r²SCAN+SOC predicts that ZrNb2Al in P4/mmm has a calculated E_gap of 0.0 eV.